First-principles data

Compound  System  Functional  Remark  W 4f7/2 binding energy (referenced to the Fermi level, calibrated to one measured line) [eV]  ΔEB(W 4f7/2) relative to the substrate line [eV]
clean (110) surface of tungsten  surface W atom (bonded to 10 W, and to N and C of the adsorbate; 0.1 Å above the adsorbate-free surface's top heavy atom) beside intact adsorbed 1,2,4-triazole, adsorbed at an areal density of 0.88/nm²  RPBE ΔSCF on r2SCAN+rVV10 geometries  its lab check passed, but had no case like this  31.47  0.08